gas-phase reaction NH3 + Si(CH3)(OSiH3)3 → CH4 + Si(NH2)(OSiH3)3, second reactant: a molecular model of a methyl; surface modeled: a low-k organosilicate by transition-state theory with Eckart tunneling on ωB97M-V//ωB97X-D3(BJ) (remark: not checked against measurements) => log10 of the reaction probability per collision (100 °C, high-pressure limit) -32.9, log10 of the reaction probability per collision (200 °C, high-pressure limit) -27.0, log10 of the reaction probability per collision (300 °C, high-pressure limit) -23.0, log10 of the reaction probability per collision (400 °C, high-pressure limit) -20.2
Rh(CH$_{2}$CHCH$_{2}$)(CO)$_{2}$ + SiH$_{3}$N(CH$_{3}$)$_{2}$ → Rh(N(CH$_{3}$)$_{2}$)(CO)$_{2}$ + SiH$_{3}$CH$_{2}$CHCH$_{2}$ (ligand exchange, gas phase) by transition-state theory with Eckart tunneling on ωB97M-V//ωB97X-D3(BJ) (remark: not checked against measurements) => log10 of the reaction probability per collision (100 °C, high-pressure limit) -25.2, log10 of the reaction probability per collision (200 °C, high-pressure limit) -21.5, log10 of the reaction probability per collision (300 °C, high-pressure limit) -19.0, log10 of the reaction probability per collision (400 °C, high-pressure limit) -17.2
gas-phase abstraction from WOF$_{4}$ by atomic hydrogen to form WOF$_{3}$ and HF by transition-state theory with Eckart tunneling on ωB97M-V//ωB97X-D3(BJ) (remark: not checked against measurements; strong spin-orbit coupling is left out) => log10 of the reaction probability per collision (100 °C, high-pressure limit) -10.3, log10 of the reaction probability per collision (200 °C, high-pressure limit) -9.0, log10 of the reaction probability per collision (300 °C, high-pressure limit) -7.9, log10 of the reaction probability per collision (400 °C, high-pressure limit) -7.1
gas-phase oxidative addition Rh(MeCp) + Si2H6 → Rh(MeCp)(SiH3)2 by transition-state theory with Eckart tunneling on ωB97M-V//ωB97X-D3(BJ) (remark: this method missed its lab check on rates; in ωB97M-V at 300 °C it's limited by collisions, so only an upper bound; needs a change of spin, so may be far slower; overstated, as the saddle lies below the reactants; may be far slower at low pressure; a path in another spin may be far faster) => log10 of the reaction probability per collision (100 °C, triplet path, high-pressure limit) 0.0, log10 of the reaction probability per collision (200 °C, triplet path, high-pressure limit) 0.0, log10 of the reaction probability per collision (300 °C, triplet path, high-pressure limit) 0.0, log10 of the reaction probability per collision (400 °C, triplet path, high-pressure limit) 0.0
oxidative addition RhCl(CO)(g) + H$_{2}$(g) → RhH$_{2}$Cl(CO)(g) by transition-state theory with Eckart tunneling on ωB97M-V//ωB97X-D3(BJ) (remark: this method missed its lab check on rates; spin-contaminated; needs a change of spin, so may be far slower; may be far slower at low pressure) => log10 of the reaction probability per collision (100 °C, singlet path, high-pressure limit) -2.9, log10 of the reaction probability per collision (200 °C, singlet path, high-pressure limit) -2.3, log10 of the reaction probability per collision (300 °C, singlet path, high-pressure limit) -1.8, log10 of the reaction probability per collision (400 °C, singlet path, high-pressure limit) -1.5
the gas-phase oxidative addition Ru(tmm)(CO)2 + NH3 → RuH(NH2)(tmm)(CO)2, tmm: trimethylenemethane by transition-state theory with Eckart tunneling on ωB97M-V//ωB97X-D3(BJ) (remark: this method missed its lab check on rates; may be far slower at low pressure; the pair may be trapped as a complex) => log10 of the reaction probability per collision (100 °C, high-pressure limit) -18.4, log10 of the reaction probability per collision (200 °C, high-pressure limit) -15.4, log10 of the reaction probability per collision (300 °C, high-pressure limit) -13.5, log10 of the reaction probability per collision (400 °C, high-pressure limit) -12.1
gas-phase silyl group transfer between Al(CH$_{3}$)$_{2}$Cl and Si$_{2}$H$_{6}$ producing Al(SiH$_{3}$)(CH$_{3}$)Cl and SiH$_{3}$CH$_{3}$ by transition-state theory with Eckart tunneling on ωB97M-V//ωB97X-D3(BJ) (remark: not checked against measurements) => log10 of the reaction probability per collision (100 °C, high-pressure limit) -26.2, log10 of the reaction probability per collision (200 °C, high-pressure limit) -21.9, log10 of the reaction probability per collision (300 °C, high-pressure limit) -19.1, log10 of the reaction probability per collision (400 °C, high-pressure limit) -17.1
amorphous TiO$_{2}$ with 4.1×10¹⁴ OH/cm², reaction Ru(PhEt)(Et-chd) → Ru(PhEt)* + Et-chd (Ru(PhEt)(Et-chd) = (1-ethyl-1,4-cyclohexadiene)(ethylbenzene)ruthenium), 10 Pa gas pressure, 1.46 nm² cell by transition-state theory on optB88-vdW//r²SCAN+rVV10 (remark: r2SCAN+rVV10 missed its lab check on sticking probabilities; a higher saddle may lie on the way; a lower path may exist; an upper limit; its electronic state is in doubt; may be too low, as electrons probably enter the slab's coarsely sampled conduction band; one patch of a glass that a learned potential made) => log10 of the reaction probability per collision (250 °C) -6.8
gas-phase abstraction WH2Cp2 + Cl → WHCp2 + HCl by transition-state theory with Eckart tunneling on ωB97M-V//ωB97X-D3(BJ) (remark: not checked against measurements; in ωB97M-V at 300 °C it's limited by collisions, so only an upper bound; overstated, as the saddle lies below the reactants; strong spin-orbit coupling is left out) => log10 of the reaction probability per collision (100 °C, high-pressure limit) 0.0, log10 of the reaction probability per collision (200 °C, high-pressure limit) 0.0, log10 of the reaction probability per collision (300 °C, high-pressure limit) 0.0, log10 of the reaction probability per collision (400 °C, high-pressure limit) 0.0
Cu$_{2}$O(100) with 5.6 bridging OH/nm² (model of native copper oxide), reaction [C4H9S]* + Ru(EtCp)2 → EtCp* + [C4H9S]Ru(EtCp) (Ru(EtCp)2 = bis(ethylcyclopentadienyl)ruthenium) at a full inhibitor layer of butanethiol (bound by BuSH + OH* → C4H9S* + H2O; 5.6 per nm²), 10 Pa gas pressure, 1.43 nm² cell by transition-state theory on r²SCAN+rVV10 (remark: not checked against measurements; a surface atom is drawn up, over an unknown barrier; an inhibitor lifts off the surface, over an unknown barrier; from a constrained structure, not a true saddle; with estimated vibrations) => log10 of the reaction probability per collision (250 °C) -59.1
bare tungsten(110), reaction HexSH → C6H13S* + H* (by S-H scission; HexSH = hexanethiol), 10 Pa gas pressure, 1.13 nm² cell by transition-state theory on rev-vdW-DF2//r²SCAN+rVV10 (remark: this method missed its lab check on sticking probabilities; an upper limit; no saddle was found) => log10 of the reaction probability per collision (250 °C) 0.0
bare molybdenum(110), reaction SiH3(NiPr2) → SiH2(NiPr2)* + H* (SiH3(NiPr2) = (diisopropylamino)silane) at a full inhibitor layer of (dimethylamino)trimethylsilane (bound by SiMe3(NMe2) → SiC5H14N* + ½ H2; 2.0 per nm²), less one molecule per cell,, 10 Pa gas pressure, 1.54 nm² cell by transition-state theory on r²SCAN+rVV10 (remark: not checked against measurements; an upper limit; with estimated vibrations) => log10 of the reaction probability per collision (250 °C) 0.0